Computed values

Mg2InBi (P4/mmm), Sn substituting for Bi, 1 in 8 | WC | density of states within about 0.4 eV of the Fermi level 0.382 states/eV per atom
TiTa2Te4 (C2/m), (110) surface, 3.5 Å film | PBEsol | density of states within about 0.2 eV of the Fermi level 1.139 states/eV per atom | spin polarisation near the Fermi level 46.67 % | largest spin moment on one atom 1.370 μB